DFT results

r²SCAN predicts that AgAuO2 (I4122) has an electron occupation of the 4d subshell per silver atom of 9.7, a normalized first moment of the occupied Ag 4d projected density of states about E_F of -3.05 eV, an electron occupation of the 5d subshell per gold atom of 8.9, a normalized first moment of the occupied Au 5d projected density of states about E_F of -4.68 eV, an electron occupation of the 2p subshell per oxygen atom of 4.9 and a normalized first moment of the occupied O 2p projected density of states about E_F of -4.57 eV. r²SCAN gives Hf3CuN (#63) a resistivity–mean free path product along the worst axis of 22.6 ×10⁻¹⁶ Ω m². r²SCAN gives BaLaIn6 (#25) a PDOS(E_F) of barium 5d orbitals per eV per atom of Ba of 0.44, a PDOS(E_F) of lanthanum 5d orbitals per eV per atom of La of 0.66, a PDOS(E_F) of lanthanum 4f orbitals per eV per atom of La of 0.11, a PDOS(E_F) of indium 5s orbitals per eV per atom of In of 0.054 and a PDOS(E_F) of indium 5p orbitals per eV per atom of In of 0.28. r²SCAN predicts that Ba3Mg4Pd4 (#71) has a DOS at the Fermi level of 0.41 per eV per atom. r²SCAN shifted to the HSE06 gap predicts that Ca3BN3 (#176) has a calculated offset of the absorption onset above the band gap of 0.26 eV, a threshold energy for direct absorption of 10 per micrometer of 3.07 eV, an absorption coefficient at 589 nm from direct transitions of 0.00 per μm and a η_max of an ideal 0.5 μm thick solar cell (direct transitions only) of 10.1 %. r²SCAN+rVV10 gives TiSbO3Cl (C2/m) a DOS effective mass m*_DOS (holes) of 4.5 m0, a N_v at 300 K of 2.4e+20 per cm³ and a splitting of the top two valence bands of 0.00 eV. r²SCAN gives MnNiZnGa (#216) an electron occupation of the 3d subshell per manganese atom of 5.7, a normalized first moment of the occupied Mn 3d projected density of states about E_F of -3.42 eV, an electron occupation of the 3d subshell per nickel atom of 9.0, a normalized first moment of the occupied Ni 3d projected density of states about E_F of -2.11 eV, an electron occupation of the 3d subshell per zinc atom of 9.9 and a normalized first moment of the occupied Zn 3d projected density of states about E_F of -7.90 eV. r²SCAN predicts that AlP3O9 (#9) has an effective mass of electrons at an angle of 3° to [10−1] of 0.54 m0 and an effective electron mass m*_e (⊥ to that direction) of 0.53 m0. r²SCAN+rVV10 predicts that Cs2U2TiS6 (#12) has a mean atoms-in-molecules (AIM) basin volume for Cs of 36.6 Å3, a mean atoms-in-molecules (AIM) basin volume for U of 20.1 Å3, a mean atoms-in-molecules (AIM) basin volume for Ti of 10.6 Å3 and a mean atoms-in-molecules (AIM) basin volume for S of 30.8 Å3. r²SCAN predicts that TiRhCuIn (F-43m) has an E_form of -0.43 eV/atom. r²SCAN predicts that Ag2Zn3 (Immm) has an average Ag Bader charge of -0.20 e and an average Zn Bader charge of 0.13 e. r²SCAN predicts that In3Ga3Sn (#148) has a mean atoms-in-molecules (AIM) basin volume for In of 25.2 Å3, a mean atoms-in-molecules (AIM) basin volume for Ga of 21.0 Å3 and a mean atoms-in-molecules (AIM) basin volume for Sn of 27.9 Å3. r²SCAN predicts that Cs2RbTlF6 (Fm-3m) has a band gap E_g neglecting spin-orbit coupling (r2SCAN) of 4.51 eV. r²SCAN predicts that Cu6PS5Br (#161) has a G of 31.3 GPa, an E-modulus of 82.5 GPa, a Poisson's ratio ν of 0.32, a mass density of 4.82 g cm⁻³, an inverse volume compressibility of 75.2 GPa and an A_U of 0.12. Measurements on Cu6PS5Br (F-43m) find a density of 4.68 g/cm³ (298 K). r²SCAN+rVV10 gives Ba2ZnSe3 (#62) a V_zz(Zn) of -2.62 ×10²¹ V/m², an EFG asymmetry parameter η at the Zn site of 0.00, an abs(C_Q) for Zn of 7.74 MHz and a highest nuclear quadrupole resonance frequency of zinc of 2.32 MHz. r²SCAN gives TiZnAl (#74) a Curie–Weiss temperature of 295 K.